DFT results

formula	symmetry	system	functional	average volume per atom [A^3/atom]
Cu2HgSiSe4	I-42m, No. 121	-	PET-OMat-S (machine-learned potential)	23.2
MgZnCdS3	P1, No. 1	-	r2SCAN	22.4
CaZn2Al2	Fmmm, No. 69	-	PET-OMAD-S (machine-learned potential)	18.7
MnRh2Ga	Fm-3m, No. 225	uniaxial strain ε = -0.75% along [001]	PBEsol	13.3